First-principles data

* amorphous InGaZnO4, O atom (bonded to 2 Ga and 1 Zn; 3.91 Å from the defect) at an O vacancy (charge 0; the missing O was bonded to 2 In and 1 Ga; nearest metals In at 1.4 Å, Ga at 1.7 Å, In at 2.2 Å, Ga at 3.7 Å and Ga at 3.7 Å): DFT (r2SCAN) (remark: such values missed their lab check; a learned potential made the glass) C_Q(¹⁷O) 5.05 MHz, η (EFG) 0.85